Computed values

Crystal, Symmetry, Method, Result
Ti3TaMn, C2/m, r2SCAN, interband part of Im ε(ω) at a photon energy of 3 eV 21; interband part of Im ε(ω) at a photon energy of 5 eV 11
LaRhCuSn2, P2_1/m, r2SCAN, interband part of Im ε(ω) at a photon energy of 3 eV 9.7; interband part of Im ε(ω) at a photon energy of 5 eV 8.0
CaCoGe3, I4mm, r2SCAN, interband part of Im ε(ω) at a photon energy of 0.5 eV 53; interband part of Im ε(ω) at a photon energy of 0.75 eV 33; interband part of Im ε(ω) at a photon energy of 1 eV 47; interband part of Im ε(ω) at a photon energy of 1.25 eV 53; interband part of Im ε(ω) at a photon energy of 1.5 eV 23; interband part of Im ε(ω) at a photon energy of 2 eV 21
dimolybdenum nitride (Mo2N), Pmmn, r2SCAN, interband part of Im ε(ω) at a photon energy of 0.5 eV 17; interband part of Im ε(ω) at a photon energy of 0.75 eV 28; interband part of Im ε(ω) at a photon energy of 1 eV 27; interband part of Im ε(ω) at a photon energy of 1.25 eV 25; interband part of Im ε(ω) at a photon energy of 1.5 eV 27; interband part of Im ε(ω) at a photon energy of 2 eV 26
NiAs-type IrSb, -, r2SCAN, interband part of Im ε(ω) at a photon energy of 0.5 eV 13; interband part of Im ε(ω) at a photon energy of 0.75 eV 15; interband part of Im ε(ω) at a photon energy of 1 eV 20; interband part of Im ε(ω) at a photon energy of 1.25 eV 18; interband part of Im ε(ω) at a photon energy of 1.5 eV 18; interband part of Im ε(ω) at a photon energy of 2 eV 12
Nb4Mn3Ru, Pmmm, r2SCAN, interband part of Im ε(ω) at a photon energy of 0.5 eV 38; interband part of Im ε(ω) at a photon energy of 0.75 eV 27; interband part of Im ε(ω) at a photon energy of 1 eV 26; interband part of Im ε(ω) at a photon energy of 1.25 eV 26; interband part of Im ε(ω) at a photon energy of 1.5 eV 32; interband part of Im ε(ω) at a photon energy of 2 eV 45
SrNi2Si2N, I4/mmm, r2SCAN, interband part of Im ε(ω) at a photon energy of 3 eV 7.1; interband part of Im ε(ω) at a photon energy of 5 eV 6.4
YScPd4Zn2, R-3m, r2SCAN, interband part of Im ε(ω) at a photon energy of 0.5 eV 61; interband part of Im ε(ω) at a photon energy of 0.75 eV 20; interband part of Im ε(ω) at a photon energy of 1 eV 15; interband part of Im ε(ω) at a photon energy of 1.25 eV 14; interband part of Im ε(ω) at a photon energy of 1.5 eV 8.2; interband part of Im ε(ω) at a photon energy of 2 eV 8.1
CaPd6Sn4, P-6m2, r2SCAN, interband part of Im ε(ω) at a photon energy of 0.5 eV 77; interband part of Im ε(ω) at a photon energy of 0.75 eV 65; interband part of Im ε(ω) at a photon energy of 1 eV 46; interband part of Im ε(ω) at a photon energy of 1.25 eV 30; interband part of Im ε(ω) at a photon energy of 1.5 eV 17; interband part of Im ε(ω) at a photon energy of 2 eV 18
Co3Ni, Pm-3m, r2SCAN, interband part of Im ε(ω) at a photon energy of 0.5 eV 72; interband part of Im ε(ω) at a photon energy of 0.75 eV 41; interband part of Im ε(ω) at a photon energy of 1 eV 35; interband part of Im ε(ω) at a photon energy of 1.25 eV 24; interband part of Im ε(ω) at a photon energy of 1.5 eV 22; interband part of Im ε(ω) at a photon energy of 2 eV 17
HfTa2Rh5, Pbam, r2SCAN, interband part of Im ε(ω) at a photon energy of 0.5 eV 68; interband part of Im ε(ω) at a photon energy of 0.75 eV 46; interband part of Im ε(ω) at a photon energy of 1 eV 34; interband part of Im ε(ω) at a photon energy of 1.25 eV 35; interband part of Im ε(ω) at a photon energy of 1.5 eV 32; interband part of Im ε(ω) at a photon energy of 2 eV 28
Rh4Cu5, I4/mmm, r2SCAN, interband part of Im ε(ω) at a photon energy of 0.5 eV 153; interband part of Im ε(ω) at a photon energy of 0.75 eV 106; interband part of Im ε(ω) at a photon energy of 1 eV 60; interband part of Im ε(ω) at a photon energy of 1.25 eV 41; interband part of Im ε(ω) at a photon energy of 1.5 eV 37; interband part of Im ε(ω) at a photon energy of 2 eV 25
BaRu2Sn2B, P4/mmm, r2SCAN, interband part of Im ε(ω) at a photon energy of 3 eV 14; interband part of Im ε(ω) at a photon energy of 5 eV 6.9
CrFe2Pt, I4/mmm, r2SCAN, interband part of Im ε(ω) at a photon energy of 3 eV 25; interband part of Im ε(ω) at a photon energy of 5 eV 7.3
Cu2Ga3, C2/c, r2SCAN, interband part of Im ε(ω) at a photon energy of 3 eV 12; interband part of Im ε(ω) at a photon energy of 5 eV 6.0
AuZn2Sn4, R-3m, r2SCAN, interband part of Im ε(ω) at a photon energy of 3 eV 12; interband part of Im ε(ω) at a photon energy of 5 eV 3.4
NbPt3Zn2, P4/mmm, r2SCAN, interband part of Im ε(ω) at a photon energy of 0.5 eV 37; interband part of Im ε(ω) at a photon energy of 0.75 eV 38; interband part of Im ε(ω) at a photon energy of 1 eV 39; interband part of Im ε(ω) at a photon energy of 1.25 eV 34; interband part of Im ε(ω) at a photon energy of 1.5 eV 30; interband part of Im ε(ω) at a photon energy of 2 eV 22
Sc3Ir7B2, Cmmm, r2SCAN, interband part of Im ε(ω) at a photon energy of 0.5 eV 32; interband part of Im ε(ω) at a photon energy of 0.75 eV 26; interband part of Im ε(ω) at a photon energy of 1 eV 29; interband part of Im ε(ω) at a photon energy of 1.25 eV 26; interband part of Im ε(ω) at a photon energy of 1.5 eV 28; interband part of Im ε(ω) at a photon energy of 2 eV 22
HfNbFe2, P4/mmm, r2SCAN, interband part of Im ε(ω) at a photon energy of 0.5 eV 69; interband part of Im ε(ω) at a photon energy of 0.75 eV 42; interband part of Im ε(ω) at a photon energy of 1 eV 32; interband part of Im ε(ω) at a photon energy of 1.25 eV 29; interband part of Im ε(ω) at a photon energy of 1.5 eV 28; interband part of Im ε(ω) at a photon energy of 2 eV 28
Ba2Pd4Ga3Si, P-4m2, r2SCAN, interband part of Im ε(ω) at a photon energy of 3 eV 5.6; interband part of Im ε(ω) at a photon energy of 5 eV 5.7
Sc2PdGa, P4/mmm, r2SCAN, interband part of Im ε(ω) at a photon energy of 3 eV 9.1; interband part of Im ε(ω) at a photon energy of 5 eV 13
BaAu2SnGe, P4/nmm, r2SCAN, interband part of Im ε(ω) at a photon energy of 0.5 eV 62; interband part of Im ε(ω) at a photon energy of 0.75 eV 40; interband part of Im ε(ω) at a photon energy of 1 eV 24; interband part of Im ε(ω) at a photon energy of 1.25 eV 25; interband part of Im ε(ω) at a photon energy of 1.5 eV 18; interband part of Im ε(ω) at a photon energy of 2 eV 14
YMgPd, P-62m, r2SCAN, interband part of Im ε(ω) at a photon energy of 3 eV 8.2; interband part of Im ε(ω) at a photon energy of 5 eV 4.9
NiGaAl, Pnma, r2SCAN, interband part of Im ε(ω) at a photon energy of 0.5 eV 45; interband part of Im ε(ω) at a photon energy of 0.75 eV 32; interband part of Im ε(ω) at a photon energy of 1 eV 21; interband part of Im ε(ω) at a photon energy of 1.25 eV 17; interband part of Im ε(ω) at a photon energy of 1.5 eV 17; interband part of Im ε(ω) at a photon energy of 2 eV 12